SCAN predicts that In4CN3 (space group Pm-3m) has a calculated VBM–CBM gap of 0.00 eV.

GLLB-SC gives ordered GeS₀.₁₂₅Se₀.₈₇₅ (space group Cm) a conduction-band effective mass of 0.26 mₑ.

HSE06@PBE predicts that PtPdF₈ (space group C2) has a calculated minimum direct band gap of 2.440 eV.

DFT (PBE) gives Pb₃ZrSn₂O₉ (space group P4mm) a harmonic mean of the directional hole effective masses of 1.519 mₑ.

DFT (PBE) predicts that elemental silicon has a Voigt-Reuss-Hill Poisson ratio ν_VRH of 0.215, a hardness (Vickers, empirical estimate) of 9.463 GPa, a longitudinal sound speed in the polycrystalline material of 8.694 km/s, a speed of sound (shear waves, polycrystal) of 5.240 km/s and a Debye temperature from elastic constants of 631.0 K. Measurements on Si (Fd-3m) find a Poisson's ratio of 0.23 (polycrystal), a Knoop hardness of 1150 kgf/mm², or 11.28 GPa (cubic, 298 K), a longitudinal speed of sound of 9.04 km/s, a transverse speed of sound of 5.35 km/s (298 K, isotropic average from elastic moduli) and a Debye temperature of 630 K (approximate, rounded value).

DFT (PBE) predicts that FeCoSi₄ (space group Imma) has an atomic volume of 12.9 Å3/atom.

SevenNet-l3i5 (machine-learned potential) predicts that InAlS3 (space group P63/mmc) (+1% uniaxial strain along [11-20], other dimensions held) has an E_strained − E_unstrained of 0.732 meV atom⁻¹ and a stress along the uniaxial loading direction (positive for tension) of 1.094 GPa.

DFT-LDA gives SnC (space group P63mc) (started as P63mc) a calculated VBM–CBM gap of 0.86 eV.

HSE06 hybrid DFT gives MgNiTi₂O₆ (space group R3) a calculated VBM–CBM gap of 4.39 eV.

r2SCAN meta-GGA gives RbBiRu2O6 (space group P4/mmm) a density of 8.019 g/cm³, an avg. NN distance rNN of 2.109 Å, a lattice parameter along the a axis of 4.032 Å, a unit cell dimension c of 7.547 Å and a mean distance between the rubidium site and the 12 closest atoms of 2.925 Å.

DFT (PBE) predicts that IrAl3 (space group Pmm2) has an atomic volume of 14.6 Å3/atom.

GW (G₀W₀@PBE) gives Mg₂ZnO₃ (space group P-3m1) (+2.4% (0001) biaxial strain) a calculated VBM–CBM gap of 5.24 eV.